{"compound": "HfTiNiSi2 (hafnium titanium nickel silicide)", "space_group": "I-4m2, No. 119", "system": "Sc_Hf, 1 of 5 replaced", "method": "GGA-PBEsol", "computed highest occupied to lowest unoccupied eigenvalue gap [eV]": 0.000}